Within HSE06 on r2SCAN geometries, a Ga atom (bonded to 6 O; 3.54 Å from the defect) at an O vacancy holding one H (charge -1; as H on metal; the missing O was bonded to 1 In, 1 Ga and 1 Zn; nearest metals In at 1.5 Å, Ga at 1.6 Å, Ga at 2.6 Å, Ga at 3.5 Å and Ga at 3.6 Å) in amorphous InGaZnO4 (a-InGaZnO4) (remark: such values missed their lab check; a learned potential made the glass; the structure isn't a minimum in HSE06; metals trap two of the electrons, and in HSE06 such forms are almost never as stable as charge +1) is found to have a ⁷¹Ga C_Q of 7.0 MHz.